Computed values

PBEsol run on anatase-phase TiO2 in which 1 B and 1 Ta replace Ti atoms in a cell of 8 formula units, space group P1, lowest-energy configuration sampled, fully relaxed at zero pressure, a ≤ b in the parent anatase frame, single domain, strain held fixed, 0 K (remark: the same calculation in r2SCAN+rVV10 missed its lab check; the cell is polar, so this may be a frozen ferroelectric's response) finished: mean static permittivity = 39.8, static permittivity along a = 46.9, static permittivity along b = 48.7, static permittivity along c = 23.8